## ordered Hf0.5Ti0.5SeTe in P3m1
rVV10 results
density of states within about 0.2 eV of the Fermi level: 0.368 states/eV per atom
shear modulus (Hill average): 19.81 GPa
Young's modulus (Hill average): 49.31 GPa
elastic constant C11: 84.86 GPa
elastic constant C12: 20.25 GPa
elastic constant C13: 13.41 GPa

## TaZrC in P3m1, lattice fixed to that of HfZrC
DFT (r2SCAN) results
density of states within about 0.2 eV of the Fermi level: 1.077 states/eV per atom
mean Fermi velocity: 2.484 10⁵ m/s
Drude plasma energy (mean over directions): 3.947 eV
Drude plasma energy (in the basal plane): 3.878 eV
Drude plasma energy (along c): 4.081 eV
resistivity times mean free path, ρλ (mean over directions): 9.453 10⁻¹⁶ Ω m²

## MgMoRuIr in F-43m, lattice fixed to that of MgTaRuIr
DFT-PBEsol results
density of states within about 0.2 eV of the Fermi level: 1.293 states/eV per atom
mean Fermi velocity: 2.050 10⁵ m/s
largest spin moment on one atom: 0.000 μB

## RuCu2Al2 in Cm
hybrid DFT (HSE06) results
density of states within about 0.2 eV of the Fermi level: 0.198 states/eV per atom

## Sc3HfZn4 in P4/mmm
r2SCAN+SOC results
density of states within about 0.2 eV of the Fermi level: 0.752 states/eV per atom

## La2GaAl2Ge in P-6m2, -0.5% biaxial strain in the (0001) plane
HISS+SOC results
density of states within about 0.2 eV of the Fermi level: 0.354 states/eV per atom
energy relative to the unstrained cell: 0.727 meV/atom
mean in-plane stress, positive in tension: -1.016 GPa

## Gd2MnFe2 in Immm, under 2.5 GPa
PBEsol+SOC results
density of states within about 0.2 eV of the Fermi level: 1.097 states/eV per atom
largest spin moment on one atom: 6.855 μB
largest orbital moment on one atom, in size: 0.021 μB

## Ti2Ir in I4/mcm
AM05 results
density of states within about 0.2 eV of the Fermi level: 1.401 states/eV per atom

## ordered Sn0.4Si0.4Ge0.2 in R3m, -2.4% strain applied along the [0001] axis
OFR2 results
density of states within about 0.2 eV of the Fermi level: 0.036 states/eV per atom

## Ir2CuZn in P4mm, -0.75% strain applied along the [100] axis
r2SCAN+rVV10 results
density of states within about 0.2 eV of the Fermi level: 0.656 states/eV per atom
mean Fermi velocity: 3.862 10⁵ m/s
energy relative to the unstrained cell: 0.680 meV/atom
uniaxial stress, positive in tension: -2.217 GPa

## Sc3Pt2In in P4/mmm
hybrid DFT (HSE06) results
density of states within about 0.2 eV of the Fermi level: 0.401 states/eV per atom
shear modulus (Hill average): 45.80 GPa
Young's modulus (Hill average): 119.7 GPa
elastic constant C11: 171.4 GPa
elastic constant C12: 82.51 GPa
elastic constant C13: 83.51 GPa

## Ta2V3 in Fmmm, under 12 GPa
hybrid DFT (HSE06) results
density of states within about 0.2 eV of the Fermi level: 0.904 states/eV per atom

## La4IrZn3 in P4/mmm
r2SCAN+SOC results
density of states within about 0.2 eV of the Fermi level: 0.711 states/eV per atom

## Zr3Ti3Zn2Si in P-62m
hybrid DFT (HSE06) results
density of states within about 0.2 eV of the Fermi level: 0.820 states/eV per atom

## ScNi2Al in P4/mmm
hybrid DFT (HSE06) results
density of states within about 0.2 eV of the Fermi level: 0.405 states/eV per atom
mean Fermi velocity: 6.505 10⁵ m/s

## Zn2Ge2Bi3As in C2
DFT (r2SCAN) results
density of states within about 0.2 eV of the Fermi level: 0.043 states/eV per atom

## Pt3Cd in P4/mmm, lattice fixed to that of Pt3Au
DFT (r2SCAN) results
density of states within about 0.2 eV of the Fermi level: 1.043 states/eV per atom
mean Fermi velocity: 3.790 10⁵ m/s
Drude plasma energy (mean over directions): 6.352 eV
Drude plasma energy (in the basal plane): 7.222 eV
Drude plasma energy (along c): 4.092 eV
resistivity times mean free path, ρλ (mean over directions): 7.501 10⁻¹⁶ Ω m²

## TiSTe in P-3m1, biaxially strained by -4.5% in the (0001) plane
r2SCAN+rVV10 results
density of states within about 0.2 eV of the Fermi level: 0.469 states/eV per atom
energy relative to the unstrained cell: 40.73 meV/atom
mean in-plane stress, positive in tension: -6.582 GPa

## MoNi in P4/nmm, lattice fixed to that of TaNi
HISS results
density of states within about 0.2 eV of the Fermi level: 0.988 states/eV per atom
mean Fermi velocity: 3.082 10⁵ m/s

## Mg4SnSb in P4/mmm
hybrid DFT (HSE06) results
remark: doubtful
density of states within about 0.2 eV of the Fermi level: 0.390 states/eV per atom

## MgTiCu4In2 in P4/mmm
DFT (LDA) results
density of states within about 0.2 eV of the Fermi level: 0.350 states/eV per atom

## Ir2Au5 in C2/m
DFT-PBEsol results
density of states within about 0.2 eV of the Fermi level: 0.924 states/eV per atom
shear modulus (Hill average): 42.45 GPa
Young's modulus (Hill average): 119.1 GPa
Poisson's ratio (Hill average): 0.403
longitudinal speed of sound in a polycrystal: 3.613 km/s
transverse speed of sound in a polycrystal: 1.454 km/s

## LaTi2AlC in P4/mmm
WC results
density of states within about 0.2 eV of the Fermi level: 0.993 states/eV per atom

## CuGaSn in F-43m
HSE03 results
density of states within about 0.2 eV of the Fermi level: 0.313 states/eV per atom
mean Fermi velocity: 13.32 10⁵ m/s